Cu4 Ge3 Sr2 Zn1 (P-4m2, #115) / r²SCAN / Cu 3d orbital occupancy per atom 9.7 / EF-referenced center of mass of the occupied Cu 3d partial DOS -3.27 eV / Zn 3d orbital occupancy per atom 10 / EF-referenced center of mass of the occupied Zn 3d partial DOS -7.57 eV / Ge 4s orbital occupancy per atom 1.6 / EF-referenced center of mass of the occupied Ge 4s partial DOS -8.58 eV